Ni3C in R-3c / DFT (r2SCAN) / principal plasma energy ratio ħω_p,mid/ħω_p,max: 0.82 / solar-weighted absorptance of a planar surface: 43 % / visible light transmittance of a film 200 nm thick: 0.00 % / quasi-static Q$_{LSPR}$ (−ε$_{1}$/ε$_{2}$) at 555 nm: 0.00 / reflectance (555 nm): 48 % / reflectance difference between polarizations at 555 nm: 6 points
Zr2S in Pnnm / DFT (r2SCAN) / principal plasma energy ratio ħω_p,mid/ħω_p,max: 0.65 / solar-weighted absorptance of a planar surface: 43 % / visible light transmittance of a film 10 nm thick: 22 % / quasi-static Q$_{LSPR}$ (−ε$_{1}$/ε$_{2}$) at 633 nm: 0.00 / reflectance (633 nm): 55 % / reflectance difference between polarizations at 633 nm: 5 points
ErCoC in P4$_{2}$/mmc, No. 131 / DFT (r2SCAN) (remark: only rough, in a semimetal) / principal plasma energy ratio ħω_p,mid/ħω_p,max: 1
Y$_{5}$AlTe$_{4}$ in I4/m, No. 87 / r2SCAN+rVV10 / principal plasma energy ratio ħω_p,mid/ħω_p,max: 0.85 / solar-weighted absorptance of a planar surface: 59 % / visible light transmittance of a film 10 nm thick: 46 % / quasi-static Q$_{LSPR}$ (−ε$_{1}$/ε$_{2}$) at 633 nm: 0.00 / reflectance (633 nm): 34 % / reflectance difference between polarizations at 633 nm: 4 points
BaBi$_{3}$O$_{6}$ in R$\bar{3}$, No. 148 / r2SCAN+rVV10 (remark: only rough, in a semimetal) / principal plasma energy ratio ħω_p,mid/ħω_p,max: 0.22
tistarite (Ti$_{2}$O$_{3}$), wavelength: 1240, thickness: 10 / DFT (r2SCAN) (remark: only rough, in a semimetal) / principal plasma energy ratio ħω_p,mid/ħω_p,max: 1
Ta$_{2}$B in I4/mcm, No. 140 / DFT (r2SCAN) / principal plasma energy ratio ħω_p,mid/ħω_p,max: 0.61 / solar-weighted absorptance of a planar surface: 44 % / visible light transmittance of a film 10 nm thick: 20.6 % / quasi-static Q$_{LSPR}$ (−ε$_{1}$/ε$_{2}$) at 555 nm: 0.00 / reflectance (555 nm): 50 % / reflectance difference between polarizations at 555 nm: 9 points
ZrCu$_{5}$ in F$\bar{4}$3m, No. 216 / DFT (r2SCAN) / principal plasma energy ratio ħω_p,mid/ħω_p,max: 1 / solar-weighted absorptance of a planar surface: 38 % / visible light transmittance of a film 10 nm thick: 22 % / quasi-static Q$_{LSPR}$ (−ε$_{1}$/ε$_{2}$) at 800 nm: 0.095 / reflectance (800 nm): 64 % / reflectance difference between polarizations at 800 nm: 0 points